First-principles data

4H-SiC (P63mc) with S on 1.56% of the Si sites (7.6×10²⁰ cm⁻³), periodic array of neutral dopants, site beside 4 C (hexagonal), at the undoped r2SCAN lattice, site symmetry m
functional: r2SCAN
remark: not checked against measurements; another form is close in energy, and other methods may prefer it
lattice strain along c if the cell were freed: -0.013 %
lattice strain perpendicular to c if the cell were freed: 0.104 %
linear lattice strain per dopant density: 0.85 Å³
theoretical change in the band gap from the dopants' lattice strain alone: 0.006 eV

single Ru adatom on a MoTe$_2$ monolayer
functional: transition-state theory on HSE06//r²SCAN+rVV10 with r²SCAN+rVV10's prefactor
remark: the same calculation in r2SCAN+rVV10 missed its lab check on barriers; the adatom is metastable, as it's lower once it enters or rearranges the surface; the program warned about an electronic state
rate per path of hopping in the easiest direction (25 °C): 0.22 s⁻¹
rate per path of hopping in the easiest direction (100 °C): 110 s⁻¹
rate per path of hopping in the easiest direction (250 °C): 140000 s⁻¹
rate per path of hopping in the easiest direction (400 °C): 7e+06 s⁻¹

amorphous In-Ga-Zn-O (In:Ga:Zn = 1:4:1), O atom (neighbours Ga at 1.82 Å (which has 4 O), Ga at 1.90 Å (5 O), Ga at 1.96 Å (5 O); 2.24 Å from the defect) at an O vacancy holding one H (charge +1; as H on metal; the missing O was bonded to 1 In and 3 Ga; nearest metals Ga at 1.9 Å, Ga at 2.1 Å, Ga at 2.5 Å, In at 2.5 Å and Ga at 3.2 Å)
functional: HSE06 ΔSCF on r²SCAN geometries
remark: not checked against measurements; a learned potential made the glass; without the cell's charged background, about 0.2 eV higher per unit of positive charge
core-level O 1s binding-energy shift (relative to its element's mean in the defect-free film): 0.18 eV

amorphous In-Ga-Zn-O (In:Ga:Zn = 10:1:1), O atom (neighbours In at 2.09 Å (which has 5 O), In at 2.13 Å (4 O), In at 2.14 Å (5 O), In at 2.43 Å (7 O); 2.78 Å from the defect) at an O vacancy (charge +1; the missing O was bonded to 2 In and 1 Ga; nearest metals In at 1.8 Å, In at 2.2 Å, Ga at 2.8 Å, In at 3.2 Å and In at 3.5 Å)
functional: r2SCAN
remark: a learned potential made the glass; it may ionize in a larger cell; this form is never the stable one in HSE06
net s spin on the atom (in its PAW sphere): 0.007 electrons
net p spin on the atom (in its PAW sphere): 0.062 electrons

Si(110), with one H on each top Si atom, etch step (*Si)(*SiH)2Si• + FNO(g) → (*Si)(*SiH)2SiF + NO(g) (the dangling bond taking F from FNO), 1.25 nm² cell
functional: r²SCAN+rVV10
remark: other bonds change too
Si-F distance at the transition state (a bond that the reaction forms): 2.45 Å
F-N distance at the transition state (a bond that the reaction breaks): 1.73 Å

BHOC(CF$_3$)(CHC(CF$_3$)(O))_ad → hfac_ad + BH_ad at the rhodium (100) surface, hfac: hexafluoroacetylacetonate
functional: r²SCAN+rVV10//rev-vdW-DF2
remark: not checked against measurements
reaction energy (each species adsorbed separately): -0.37 eV

non-crystalline In-Zn oxide of metal composition In:Zn = 1:5, Zn atom (neighbours O at 1.94, 1.95 and 1.95 Å; H at 1.65 Å; nearest metal Zn at 2.85 Å; 1.65 Å from the defect) at an O vacancy holding two H (charge 0; as two H on metals; the missing O was bonded to 2 In and 2 Zn; nearest metals Zn at 2.1 Å, Zn at 2.1 Å, In at 2.2 Å, In at 2.8 Å and Zn at 3.2 Å)
functional: r2SCAN
remark: not checked against measurements; a learned potential made the glass; with the core hole its sign may differ
initial-state Zn 1s binding-energy shift (relative to its element's mean in the defect-free film): 0.21 eV
initial-state Zn 1s binding-energy shift (relative to the same atom without the defect): 0.36 eV

amorphous In-Ga oxide (In:Ga = 2:1), O atom (bonded to 2 In and 1 Ga; 3.30 Å from the defect) at interstitial H (charge +1; as a hydroxyl; nearest metals Ga at 2.4 Å, In at 2.6 Å, Ga at 2.8 Å, Ga at 2.9 Å and In at 3.0 Å)
functional: HSE06 on r²SCAN geometries
remark: such values missed their lab check; a learned potential made the glass
quadrupole coupling C_Q of ¹⁷O: 4.57 MHz

monoclinic HfO$_2$ [P2$_1$/c, No. 14], niobium dopant on a hafnium site adjacent to a tin dopant on a hafnium site ($\mathrm{Nb_{Hf}}$–$\mathrm{Sn_{Hf}}$), charge -2, spin 1/2, about C1 symmetry, nucleus: O with 1 Nb at 2.04 Å and 2 Hf at 2.07 to 2.13 Å, 2.04 Å from the atom with the most spin
functional: DD-PBE0 on HSE06 geometries
isotropic ¹⁷O hyperfine coupling a: 3.23 MHz
axial ¹⁷O hyperfine coupling b (A∥ = a + 2b): -4.03 MHz
quadrupole coupling eQVzz/h of ¹⁷O: 1.77 MHz
net spin on the atom (in its Voronoi cell): 0.036 electrons

TS of the protolysis Rh(CH$_2$CHCH$_2$)(CO)$_2$(g) + CH$_3$C(O)OH(g) → Rh(CH$_3$C(O)O)(CO)$_2$(g) + CH$_3$CHCH$_2$(g), singlet PES
functional: ωB97X-D3(BJ)
magnitude of the imaginary frequency: 1518 cm-1
total Hirshfeld charge on the first reactant's atoms: 0.08 e

polar orthorhombic (Pca21) HfO$_2$ with La on 3.12% of the cation sites and V on 3.12% of the cation sites, no applied stress, one quasirandom Hf$_{30}$LaVO$_{64}$ supercell, single-domain homogeneous reversal, Pbcm-mediated, O crossing from one side of the cation planes to the other
functional: r²SCAN+rVV10
remark: this method missed its lab check; real films switch at far lower fields
intrinsic coercive field from the path's steepest slope (forward): 16.3 MV/cm
intrinsic coercive field from the path's steepest slope (backward): 15.0 MV/cm

polar orthorhombic (Pca21) ZrO$_2$ with Sr on 3.12% of the cation sites and Ta on 6.25% of the cation sites, fully relaxed, single Zr$_{29}$Ta$_2$SrO$_{64}$ SQS
functional: HSE06 on r²SCAN+rVV10 geometries
remark: not checked against measurements
theoretical band gap (counting any defect levels): 5.2 eV

Nb substituting for Se in free-standing monolayer 2H-MoSe$_2$
functional: dielectric-dependent range-separated hybrid r²SCAN
remark: such values missed their lab check
transition level above valence band (+1/0): 1.13 eV
transition level below conduction band (+1/0): 1.30 eV
transition level relative to the vacuum level (+1/0): -4.85 eV
transition level above valence band (0/-1): 2.27 eV
transition level below conduction band (0/-1): 0.16 eV
transition level relative to the vacuum level (0/-1): -3.71 eV

(101) surface of α-cristobalite SiO$_2$ with a single-silanol density of 4.9 nm⁻², O atom (in C4H12NO3Si; bonded to H and O; donating an H bond to O) of the adsorbed product of the step O-SiH2(NEt2)* + O3 → O-SiH2(NEtCHMe-OOOH)* (earlier: SiH2(NEt2)2 binds at O-H and loses NEt2 as HNEt2), at a coverage of 0.61/nm²
functional: r²SCAN ΔSCF on r²SCAN+rVV10 geometries
remark: not checked against measurements; the product may have lower forms
initial-state part of the O 1s shift (relative to O bonded to O in gaseous O3): -0.90 eV

β-phase Si$_3$N$_4$ (0001) surface with areal densities of 6.0 NH$_2$/nm² and 6.0 NH/nm², band of the Si-N stretch of NH2 bonded to Hf and Si (one mode per cell) at the reacting site after the step N-Hf(NH2)(NMe2)2* + NH3 → N-Hf(NH2)2(NMe2)* + HNMe2 (earlier: Hf(NMe2)4 binds at N-H and loses NMe2 as HNMe2, then NH3 replaces the grafted group's NMe2 with NH2, releasing HNMe2), lateral cell size 1.5 nm²
functional: PBEsol
remark: such values missed their lab check in r2SCAN+rVV10; another conformer than in r2SCAN+rVV10; the product may have lower forms
harmonic wavenumber: 775 cm-1

amorphous CaMgSi$_2$O$_6$ network, reaction Ca-O + H2 → Ca-H + H-O of one molecule with one Ca-O bond, at one 2.45 Å bond picked for a low product, with the attacked Ca bonded to 5 O, and the leaving O to 1 Si, 1 Mg and 1 Ca at angles of 98° and 137° to the bond
functional: rev-vdW-DF2 on r²SCAN+rVV10 geometries
remark: the same calculation in r2SCAN+rVV10 missed its lab check on reaction energies; a learned potential made the glass; other bonds change too; the search is unsure in glasses with a metal
reaction energy (from the free gas and the empty glass, negative if favourable): 0.86 eV

the reaction CH3CCCCH2* → CH3CC* + CH2C* on Al/Rh-terminated RhAl(110) precovered with 4.9 AlCl per nm², 1.01 nm² cell
functional: rev-vdW-DF2
remark: not checked against measurements; an adsorbed state may be short-lived
reaction energy (each species adsorbed separately): 0.11 eV

the aqueous cleavage of the Si-N bond of Si(OH)3-NHSiH3 (a cluster model of silicon nitride) by acid hydrolysis with H3O⁺, 4 further explicit waters, etchant at 1 mol/L, associative path
functional: ωB97M-V/SMD//B3LYP-D4
remark: this method missed its lab check
electronic energy of the product complex relative to the separated reactants: -103.1 kJ/mol

anatase TiO$_2$ [I4$_1$/amd, No. 141], cobalt dopant on a titanium site ($\mathrm{Co_{Ti}}$), charge 0, spin 1/2, about C2v symmetry, nucleus: Co with 6 O at 1.77 to 1.92 Å, part of the defect and with the most spin
functional: r²SCAN on HSE06 geometries
remark: transition-metal guests' couplings missed their lab check; a lower, rearranged state exists; the orbital term is left out, and may be large; in a test radical the isotropic part was over 25% off the all-electron value
isotropic ⁵⁹Co hyperfine coupling a: -107 MHz
axial ⁵⁹Co hyperfine coupling b (A∥ = a + 2b): -150 MHz

α-PbO$_2$-type TiO$_2$ supercell (16 formula units) containing 1 Y_Ti and 1 Cl_O substitutional defects, lowest-energy configuration found, zero stress
functional: PBEsol
remark: the same calculation in r2SCAN+rVV10 missed its lab check; the rutile cell can't hold a distortion that may lower it; the α-PbO2-type cell is partly reconstructed; these methods wrongly put other TiO2 phases below rutile; the α-PbO2-type cell's phonons weren't tested
energy relative to the rutile phase: -17.3 meV per formula unit

excess boron atom in a-W$_2$N, ensemble average over cells, no zero-point contribution
functional: RPBE on rescaled r²SCAN geometries
remark: not checked against measurements; the glass itself settled at a site, which makes this unsure; a most stable site has a host atom moved to another place, and a lower one may have been missed; a cell of the glass isn't fully settled; the settled glass's own saddles weren't calculated, which makes the barrier unsure; for H in metallic glasses such barriers are mostly above the measured ones; a learned potential made the glass
activation energy of diffusion: 2.90 eV

clean m-ZrO$_2$(-111), Cl atom (bonded to 2 Zr of the surface) of reacted WCl6 (split into Cl5W (on O and Zr) and Cl (on Zr)), at a coverage of 0.75/nm²
functional: HSE06 ΔSCF on r²SCAN+rVV10 geometries
remark: not checked against measurements; other products may be lower
core-level Cl 2p3/2 binding-energy shift (relative to Cl bonded to W in gaseous WCl6): -2.65 eV

RuTi [Pm-3m, No. 221], silicon dopant on a ruthenium site ($\mathrm{Si_{Ru}}$)
functional: PBEsol on r²SCAN geometries
remark: not checked against measurements
solution energy (against bulk Si and bulk Ru): 0.66 eV

non-crystalline Ga-Zn oxide of metal composition Ga:Zn = 5:1, O atom (neighbours Ga at 1.83 Å (which has 4 O), Ga at 1.91 Å (4 O), Zn at 2.00 Å (5 O); 2.59 Å from the defect) at an O vacancy (charge 0; the missing O was bonded to 3 Ga; nearest metals Ga at 1.5 Å, Ga at 1.8 Å, Ga at 2.4 Å, Zn at 3.2 Å and Ga at 3.5 Å)
functional: r2SCAN
remark: not checked against measurements; a learned potential made the glass; with the core hole its sign may differ
initial-state O 1s binding-energy shift (relative to its element's mean in the defect-free film): 0.37 eV
initial-state O 1s binding-energy shift (relative to the same atom without the defect): 0.68 eV